DFT results

Calculations on ZrRuCuAl (space group F-43m) with TM yield an E_f of -0.41 eV atom⁻¹.

With DFT-r2SCAN, we obtain for TaGaSrO5 (space group C2/c) (+1.5% uniaxial strain along [010]) a computed direct band gap of 4.109 eV.

With DFT-PBEsol, we obtain for InRhZrMg (space group F-43m) a directionally averaged hole effective mass (harmonic mean) of 0.776 m0, a shear modulus (VRH average) of 48.58 GPa, an aggregate Young's modulus Y (VRH) of 129.2 GPa, a single-crystal elastic constant C11 of 154.1 GPa and a single-crystal elastic constant C12 of 113.2 GPa.

Calculations on HfTaTi2O8 (space group C2/m) (+1.5% biaxial strain in the (001) plane) with DFT-r2SCAN yield a net magnetization of 0.08 μB per atom.

Calculations on BiSb3Te6 (space group C2/c) with DFT-r2SCAN (remark: doubtful: it includes the strain energy of another functional's geometry) yield an E_f of 0.02 eV atom⁻¹.

Calculations on Cd3Ti5 (space group Cmmm) with DFT-r2SCAN yield a Debye temperature from elastic constants of 346.3 K.

Calculations on InHf2C MAX phase with DFT-HSE06 yield an electronic density of states near the Fermi level (within about 0.2 eV) of 0.173 states/eV per atom.

With DFT-PBEsol, we obtain for WTa2B6 (space group R-3m) (-1% uniaxial strain along [11-20]) an electronic density of states near the Fermi level (within about 0.2 eV) of 0.365 states/eV per atom, a strain energy Es of 1.432 meV atom⁻¹ and a uniaxial normal stress (compression negative) of -5.103 GPa.

With DFT-r2SCAN, we obtain for Ge2Si3C2 (space group R3m) (at 4.5 GPa) a unit-cell edge length a of 3.393 angstrom, a c-axis length of 60.88 angstrom, a calculated density of 4.161 g/cm3, a mean NN distance of 2.029 angstrom, a minimum first-shell distance around Ge of 1.963 angstrom and a longest Ge–X distance (X = first-shell neighbor) of 2.344 angstrom.

Calculations on Cr2CaS4 (space group P2/m) (spins up-up-down) with AM05 yield a largest atomic spin magnetic moment of 2.839 Bohr magnetons and a magnetic energy difference ΔE vs. the FM-start calculation of -1.465 meV per Cr atom.

Calculations on Mg2As2O7 (space group P-1) with r2SCAN-L yield an effective mass of electrons of 0.45 m0.

With DFT-r2SCAN, we obtain for Ti2N2Te (space group P-3m1) a volume per atom of 14.3 Å³/atom.